crystal  space group  case  theory  result
CsKNaUCl6  F-43m  -  OFR2  CBM effective mass 0.51 mₑ
RbCuO2(100)  C2/c  6.4 Å film  DFT-HSE06  calculated minimum direct energy gap 3.384 eV